First-principles data

| compound | method | energy change from the start [eV] |
|---|---|---|
| MoSe2: monolayer MoSe2 with 1 F, 2 Mo, 1 O and 2 H added, structure 510c4e | PBEsol | -4.84 |
| Si: the Si(001) surface with 1 B, 2 P and 1 H added, structure 85eec0 | PBEsol | -0.85 |
| MoS2: monolayer MoS2 with 1 H added and 3 Mo removed, structure 1233b8 | PBEsol | -0.90 |
| HfO2: monoclinic HfO2 with 3 C and 1 Ti added, and 1 Hf and 1 O removed, in charge state +2, structure 4b6c3e | PBEsol | -2.46 |
| GaN: GaN with 1 Si added and 2 Ga removed, in charge state −2, structure 03f986 | DFT-r2SCAN | -0.63 |